compound  symmetry  case  theory  result
(1 0 0) monoclinic PdGdKO₃ surface  C2/m  18.8 Å thick film  DFT (r2SCAN)  CBM depth below vacuum 2.43 eV
tetragonal NbCoGe₂  P4/nmm  -  DFT (r2SCAN)  volume 14.7 A^3/atom